Calculated properties

r2SCAN+U+rVV10 predicts that MnSbF8 [No. 2] has a theoretical density of 3.87 g cm⁻³ and an E_hull (compound itself excluded from the hull) of 25 meV atom⁻¹.